Computed values

With DFT (r2SCAN), we obtain for the (100) surface of CuAl2O4 in Fd-3m an adsorption energy of whole H2 in r2SCAN of -0.07 eV.